OH-terminated amorphous HfO$_{2}$ (6.7 OH nm⁻²), reaction O-H* + Hf(NMe2)4 → O-Hf(NMe2)3* + HNMe2 (Hf(NMe2)4 = tetrakis(dimethylamido)hafnium) at a full inhibitor layer of butyltrihydroxysilane (bound by Si(nBu)(OH)3 + OH* → SiC4H11O3* + H2O; 4.2 per nm²), surface cell area 1.19 nm², p = 10 Pa; transition-state theory on ωB97M-V//r2SCAN+rVV10 (remark: not checked against measurements; from a constrained structure, not a true saddle; one patch of a glass that a learned potential made; other bonds change too; the final products' energy is unknown; the reference layer relaxed to a lower form; with estimated vibrations); log10(r$_{net}$ / s⁻¹) per site at 150 °C, competing reactions neglected: -63.9; log10(r$_{net}$ / s⁻¹) per site at 250 °C, competing reactions neglected: -52.8; log10(r$_{net}$ / s⁻¹) per site at 350 °C, competing reactions neglected: -45.1
(101)-oriented α-cristobalite SiO$_{2}$ with single ≡Si–OH groups at a surface concentration of 4.9 nm⁻², reaction O-H* + Ru(PhEt)(Et-chd) → O-Ru(PhEt)(Et-chd·H)* (Ru(PhEt)(Et-chd) = (1-ethyl-1,4-cyclohexadiene)(ethylbenzene)ruthenium), surface cell area 1.63 nm², p = 10 Pa; transition-state theory on r2SCAN+rVV10 (remark: this method missed its lab check on sticking probabilities; a lower path may exist; the product can fall back, so it assumes a further step that takes 1 s); log10(r$_{net}$ / s⁻¹) per site at 150 °C, competing reactions neglected: -9.9; log10(r$_{net}$ / s⁻¹) per site at 250 °C, competing reactions neglected: -11.0; log10(r$_{net}$ / s⁻¹) per site at 350 °C, competing reactions neglected: -11.8; log10(r$_{net}$ / s⁻¹) per site at 450 °C, competing reactions neglected: -12.3
clean (111) facet of Cu, reaction HfCl4 → HfCl3* + Cl* at a full inhibitor layer of butylsilane (bound by SiH3(nBu) → SiC4H11* + ½ H2; 6.1 per nm²), surface cell area 1.48 nm², p = 10 Pa; transition-state theory on rev-vdW-DF2//r2SCAN+rVV10 (remark: not checked against measurements; a surface atom is drawn up, over an unknown barrier; from a constrained structure, not a true saddle; the final products' energy is unknown; with estimated vibrations); log10(r$_{net}$ / s⁻¹) per site at 150 °C, competing reactions neglected: -55.3; log10(r$_{net}$ / s⁻¹) per site at 250 °C, competing reactions neglected: -44.7; log10(r$_{net}$ / s⁻¹) per site at 350 °C, competing reactions neglected: -37.5
bare (100) face of TiN, reaction CCTBA → Co2(CO)5(C6H10)* + CO* (CCTBA = dicobalt hexacarbonyl tert-butylacetylene) at a full inhibitor layer of aniline (bound by aniline → C6H6N* + ½ H2; 4.5 per nm²), less one molecule per cell,, surface cell area 1.78 nm², p = 10 Pa; transition-state theory on r2SCAN+rVV10 (remark: not checked against measurements; the product can fall back, so it assumes a further step that takes 1 s; with estimated vibrations); log10(r$_{net}$ / s⁻¹) per site at 150 °C, competing reactions neglected: -21.1; log10(r$_{net}$ / s⁻¹) per site at 250 °C, competing reactions neglected: -20.0; log10(r$_{net}$ / s⁻¹) per site at 350 °C, competing reactions neglected: -19.2
clean (0001) facet of Ru, reaction SiH(NMe2)3 → Si(NMe2)3* + H* (SiH(NMe2)3 = tris(dimethylamino)silane) at a full inhibitor layer of butanethiol (bound by BuSH → C4H9S* + ½ H2; 5.7 per nm²), less one molecule per cell,, surface cell area 1.57 nm², p = 10 Pa; transition-state theory on r2SCAN+rVV10 (remark: not checked against measurements; a higher saddle may lie on the way; assumes that the H is carried off; with estimated vibrations); log10(r$_{net}$ / s⁻¹) per site at 150 °C, competing reactions neglected: -30.6; log10(r$_{net}$ / s⁻¹) per site at 250 °C, competing reactions neglected: -25.5; log10(r$_{net}$ / s⁻¹) per site at 350 °C, competing reactions neglected: -22.1
clean (110) facet of W, reaction C8H20NSi* → CH2* + C7H18NSi* at a full inhibitor layer of (tert-butyl)(dimethylamino)dimethylsilane (bound by SiMe2(tBu)(NMe2) → SiC8H20N* + ½ H2; 2.0 per nm²), lateral cell area: 1.48 nm²; transition-state theory on optB88-vdW//r2SCAN+rVV10 (remark: r2SCAN+rVV10 missed its lab check on layers' densities and losses; faster ways of decomposing weren't searched; the product can fall back, so it assumes a further step that takes 1 s; the products may lie far above their lowest places; with estimated vibrations); log10(r$_{net}$ / s⁻¹) per site at 150 °C, competing reactions neglected: -1.3; log10(r$_{net}$ / s⁻¹) per site at 250 °C, competing reactions neglected: -1.2; log10(r$_{net}$ / s⁻¹) per site at 350 °C, competing reactions neglected: -1.0; log10(r$_{net}$ / s⁻¹) per site at 450 °C, competing reactions neglected: -1.0